Q: What does DFT-LDA give for the R8 Si (11-20) surface (11.7 Å film, hydrogen-capped)?
A: The ionization potential is 4.59 eV.

Task: estimate the GGA-PBE result for the Ga2AlP3 (100) surface (Cmc21) (5.8 Å film).
Answer: ionization potential 5.69 eV

Task: estimate the GGA-PBEsol result for the TiGe2O6 (001) surface (C2) (11.6 Å film).
Answer: ionization potential 8.34 eV

Q: What does GGA-PBE give for the CaC2-II (010) surface (4.1 Å film)?
A: The ionization potential is 5.89 eV.

Task: estimate the DFT-LDA result for the SnGeO4 (110) surface (I41md) (4.6 Å film).
Answer: ionization potential 8.50 eV

Task: estimate the GGA-PBE result for the HgBaO2 (11-20) surface (R-3m) (8.4 Å film).
Answer: ionization potential 4.19 eV

Q: What does DFT-LDA give for neutral Sn on the Pb site in a sheet of PbSnSSe (36-atom cell) (remark: doubtful)?
A: The ionization potential is 4.76 eV.

Task: estimate the SCAN result for the beta-Ge3N4 (0001) surface (7.7 Å film).
Answer: ionization potential 6.21 eV

Task: estimate the GGA-PBEsol result for the PbCl2-type BaCl2 (010) surface (4.7 Å film).
Answer: ionization potential 7.80 eV

Task: estimate the HSE06@PBE result for the (010) surface of GeSiO4 (Cmmm) (12.3 Å film).
Answer: ionization potential 9.13 eV

Task: estimate the GGA-PBEsol result for a two-dimensional (2D) nanosheet of BiSbS3.
Answer: ionization potential 5.91 eV

Q: What does GGA-PBEsol give for the NbAlO4 (010) surface (Pnc2) (6.9 Å film)?
A: The ionization potential is 7.56 eV.